At the rev-vdW-DF2//r2SCAN+rVV10 level, tetrakis(dimethylamido)titanium adsorbed on a full inhibitor layer of (dimethylamino)trimethylsilane (bound by SiMe3(NMe2) + H* → SiC3H9* + C2H7N; 3.4 per nm²) on non-crystalline TiO2 with 4.1 surface OH groups per square nanometer (in-plane cell area 1.46 nm²) (remark: not checked against measurements; one patch of a glass that a learned potential made) shows a molecular E_ads, negative for exothermic adsorption of -0.59 eV.